According to PET-MAD-S 1.6 (machine-learned potential), a neutral Mo-on-Nb antisite in Ti2NbMoN4 (P-3m1) (32-atom cell, from the pure elements) has an E_form of 0.91 eV. According to PBE, a neutral vacant aluminum site (VAl) (site 4 of 4) in Al₄Ga₂PAs₅ (P3m1) (36-atom cell, μ_i = μ_i(pure element)) (remark: doubtful: it includes the strain energy of another functional's geometry) has an E_form of 3.64 eV. At the r2SCAN level, a neutral Hg vacancy in CdHgZn2S4 (P3m1) (32-atom cell, from the pure elements) (remark: doubtful: it includes the strain energy of another functional's geometry) shows an E_form of 2.27 eV. According to SevenNet-l3i5 (machine-learned potential), a neutral vacant germanium site (VGe) (next to 2 Ge and 2 Sn) in Si₃Ge₂Sn (Imm2) (30-atom cell, μ_i = μ_i(pure element)) has an E_form of 1.10 eV. At the r2SCAN level, a neutral tungsten-on-silicon antisite defect (WSi) (site 3 of 4) in W₃MoSi₈ (tungsten molybdenum silicide) (P2/m) (24-atom cell, μ_i = μ_i(pure element)) shows an E_form of 4.04 eV. According to r2SCAN, a neutral S interstitial in Cd5S4Se (R3m) (30-atom cell, from the pure elements) has an E_form of 1.48 eV. At the PET-OMAD-S (machine-learned potential) level, a neutral Ru-on-Al antisite in NbRu2Al (Fm-3m) (32-atom cell, from the pure elements) shows an E_form of 3.37 eV. At the vdW-DF level, a neutral Hf vacancy (3-fold site) in Hf2SSeTe2 (P3m1) (24-atom cell, from the pure elements) (remark: doubtful: it includes the strain energy of another functional's geometry) shows an E_form of 4.26 eV.